Simulation summary

Interstitial hydrogen neighboring nitrogen substituting for oxygen (H(i)–N(O)) in β-Ga2O3 (space group C2/m) (O site type: 3 × Ga at mean 1.87 Å, spin polarization 1 μB at q = +1 and 0 μB at q = 0, metastable minimum used for q = 0) was studied in HISS (remark: one charge is never the lowest (negative U); the host also self-traps holes; such values missed their lab check), where its photon energy of vertical emission on hole capture at charge 0, if radiative equals 2.16 eV and its vertical absorption energy for exciting a valence band electron to the defect at charge +1 equals 4.55 eV.
Ruthenium substituting for titanium (RuTi) in rutile TiO2 (space group P42/mnm) (μ_tot(q = +3) = 1 μB, μ_tot(q = +2) = 2 μB) was studied in DD-r2SCAN (remark: depends on the cell's size; such values missed their lab check), where its vertical transition energy for radiative electron capture, initial charge state +3 equals 2.28 eV.
A vacancy of Hf next to a vacancy of O in monoclinic HfO2 (space group P21/c) (on the O site with 3 Hf neighbours at a mean 2.08 Å, net spin 0 μB at charge -2 and 1 μB at charge -3, in a metastable form at charge -3) was studied in HISS (remark: the host also self-traps holes; such values missed their lab check), where its photon energy of vertical emission on hole capture at charge -3, if radiative equals 4.34 eV.
Within DD-r2SCAN, titanium substituting for silicon neighboring magnesium substituting for silicon (TiSi–MgSi) in 4H-SiC (kk configuration on Si sites, total magnetic moment 2 μ_B for q = 0 and 1 μ_B for q = -1) (remark: the spin is unsure; such values missed their lab check) is found to have a vertical transition energy for radiative electron capture, initial charge state 0 of 2.38 eV, a vertical photoionization energy for electron emission from charge state -1 of 3.04 eV, a photon energy of vertical emission on hole capture at charge -1, if radiative of 0.46 eV and a vertical absorption energy for exciting a valence band electron to the defect at charge 0 of 1.12 eV.
Within HSE, a missing nitrogen atom neighboring hafnium substituting for silicon (VN–HfSi) in beta-Si3N4 (N site with Si coordination number 3 and average bond distance 1.73 Å, supercell moment 1 μB for charge +2, 0 μB for charge +1) (remark: one charge is never the lowest (negative U); such energies were too low in their lab check) is found to have a vertical transition energy for radiative electron capture, initial charge state +2 of 3.90 eV and a vertical absorption energy for exciting a valence band electron to the defect at charge +2 of 1.86 eV.